First-principles data

Calculations on Mn3Fe2Ga in I41md with r2SCAN meta-GGA yield a net magnetic moment of 0.00 μB/atom.
With r2SCAN+U+rVV10, we obtain for rocksalt lithium bromide in No. 225 a net magnetic moment of 0.00 μB/atom.
Calculations on B1 Co3 Mn1 in No. 221 with r2SCAN meta-GGA yield a net magnetic moment of 1.37 μB/atom.
Calculations on Al1 Au2 Lu2 in No. 71 with r2SCAN meta-GGA yield a net magnetic moment of 0.00 μB/atom.
With r2SCAN meta-GGA, we obtain for Be1 O3 Th1 in No. 160 a net magnetic moment of 0.00 μB/atom.
Calculations on Pb2BrClF2 in P21/m with r2SCAN meta-GGA yield a net magnetic moment of 0.00 μB/atom.
With r2SCAN meta-GGA, we obtain for KLiCd2BiSb in Amm2 a net magnetic moment of 0.00 μB/atom.
Calculations on Cl6 Cs2 K1 Tl1 in No. 225 with r2SCAN+rVV10 yield a net magnetic moment of 0.00 μB/atom.
With r2SCAN+rVV10, we obtain for P1 Rh1 Sr1 in No. 194 a net magnetic moment of 0.00 μB/atom.
With r2SCAN meta-GGA, we obtain for Cl1 Li7 N2 in No. 166 a net magnetic moment of 0.00 μB/atom.
With r2SCAN+rVV10, we obtain for Ga1 Ni2 Ta1 in No. 225 a net magnetic moment of 0.00 μB/atom.
Calculations on Be1 F6 Si1 in No. 148 with r2SCAN meta-GGA yield a net magnetic moment of 0.00 μB/atom.